When O vacancy in a-InGaZnO$_{4}$ (quench rate 3 K/ps) (N = 168 atoms, sample 8) is calculated with r2SCAN (remark: a learned potential made the glass; not checked against measurements; the RPA puts such levels lower in energy; corrected for the glass's own relaxation), the transition level below conduction band (+2/0, between each charge's most stable site) is -0.45 eV.
We ran r²SCAN+rVV10+SOC on Zn on B's site beside a vacancy of N in free-standing monolayer h-BN (remark: the conduction band edge is a weakly bound state; such values missed their lab check) and found that its transition level below conduction band (0/-1) is 0.98 eV.
We ran DD-PBE0 on the +2 charge state of the peroxide created when holes self-trap in amorphous Ga$_{2}$O$_{3}$ (on atoms within a few Å of an O site at the top of the valence band, originally bonded to Ga at 1.84 Å, Ga at 1.90 Å) (remark: a learned potential made the glass; not checked against measurements, and a related check on crystals missed; one site in one model; includes a lasting rearrangement of the glass) and found that its transition level below conduction band (+2/0) is 2.93 eV and its transition level above valence band (+2/0) is 1.80 eV.
When N on O's site in amorphous In-Zn oxide (In:Zn = 5:1) (at an O site originally bonded to In at 2.09 Å, In at 2.10 Å, In at 2.16 Å) is calculated with DD-PBE0 (remark: a learned potential made the glass; not checked against measurements, and a related check on crystals missed; a single hole may be bound too weakly; one site in one model; may include the glass's own relaxation), the transition level below conduction band (+1/0) is -0.07 eV, the transition level below conduction band (0/-1) is 0.97 eV, the transition level above valence band (+1/0) is 2.61 eV and the transition level above valence band (0/-1) is 1.57 eV.
When a peroxo species hosting self-trapped holes (charge state +2) in amorphous In-Ga-Zn-O (cation composition 3:1:1) (on atoms within a few Å of an O site at the top of the valence band, originally bonded to Zn at 1.98 Å, Ga at 2.01 Å, In at 2.14 Å, In at 2.27 Å) is calculated with HISS (remark: a learned potential made the glass; not checked against measurements, and a related check on crystals missed; one site in one model), the transition level below conduction band (+2/0) is 1.78 eV and the transition level above valence band (+2/0) is 1.23 eV.
When H at an interstitial site in amorphous Ga-Zn oxide (Ga:Zn = 2:1 at. ratio) (N = 168 atoms, sample 7) is calculated with r2SCAN (remark: a learned potential made the glass; not checked against measurements; the RPA puts such levels lower in energy), the transition level below conduction band (+1/-1, between each charge's most stable site, counting only the hydride at -1) is -0.46 eV and the transition level below conduction band (+1/-1, between each charge's most stable site) is -0.39 eV.
When O at an interstitial site in amorphous In-Ga oxide (In:Ga = 1:2 at. ratio) (site with a peroxo group for q = 0, binding Ga (1.83 Å) and In (2.26 Å) through one O, and two In (2.14, 2.45 Å) through the other) is calculated with HISS (remark: a learned potential made the glass; not checked against measurements, and a related check on crystals missed; a single hole may be bound too weakly; one site in one model; includes a lasting rearrangement of the glass), the transition level below conduction band (0/-1) is 1.10 eV, the transition level below conduction band (-1/-2) is 1.95 eV, the transition level above valence band (0/-1) is 2.68 eV and the transition level above valence band (-1/-2) is 1.83 eV.
When nitrogen substituting for oxygen in amorphous indium gallium zinc oxide (In:Ga:Zn = 2:2:1) (on a threefold-coordinated O site with Ga (1.83, 1.87 Å) and In (2.19 Å) neighbors in the pristine host) is calculated with DD-PBE0 (remark: a learned potential made the glass; not checked against measurements, and a related check on crystals missed; a single hole may be bound too weakly; one site in one model), the transition level below conduction band (+1/0) is 1.35 eV, the transition level below conduction band (0/-1) is 1.13 eV, the transition level above valence band (+1/0) is 2.22 eV and the transition level above valence band (0/-1) is 2.44 eV.